Simulation summary

KAtO$_{3}$ (R3m)
functional: DFT-r2SCAN
in-plane (ab) electron effective mass: 0.37 m0
electron effective mass along [001]: 0.33 m0

Sr$_{3}$Ca$_{3}$Zn$_{4}$ (Amm2)
functional: DFT-r2SCAN
Fermi-level DOS projected onto Sr 4d orbitals (per eV per Sr atom): 1.05
Fermi-level DOS projected onto Ca 3d orbitals (per eV per Ca atom): 0.71
Fermi-level DOS projected onto Zn 3d orbitals (per eV per Zn atom): 0.005

Sc$_{5}$ZrZn$_{6}$ (Cmmm)
functional: DFT-r2SCAN
Sc 3d PDOS per atom integrated over occupied states: 2.1
barycentre of the filled part of the Sc 3d band referenced to the Fermi energy: -1.56 eV
Zr 4d PDOS per atom integrated over occupied states: 3.6
barycentre of the filled part of the Zr 4d band referenced to the Fermi energy: -1.62 eV
Zn 3d PDOS per atom integrated over occupied states: 9.9
barycentre of the filled part of the Zn 3d band referenced to the Fermi energy: -7.23 eV

HgSe (Pmmn)
functional: r²SCAN+rVV10
reflectance (λ = 450 nm): 35 %
reflectance (λ = 550 nm): 37 %
reflectance (λ = 633 nm): 38 %
reflectance (λ = 650 nm): 38 %

Rb$_{5}$ErHfMo$_{6}$O$_{24}$ (R$\bar{3}$c)
functional: DFT-r2SCAN
V/N: 17.6 A^3/atom

norrishite (KLiMn$_{2}$Si$_{4}$O$_{12}$)
functional: r²SCAN+U
formation energy per atom: -2.76 eV atom⁻¹

TlAg2RhCl8 (P2/m)
functional: r²SCAN+rVV10
⟨q$_{Bader}$⟩(Tl): 1.32 e
⟨q$_{Bader}$⟩(Ag): 0.68 e
⟨q$_{Bader}$⟩(Rh): 1.02 e
⟨q$_{Bader}$⟩(Cl): -0.46 e

CsPa2Br8 (P-1)
functional: r²SCAN+rVV10
hole effective mass m$_{h}$* at 2° to the [1$\bar{1}$0] axis: 11 m0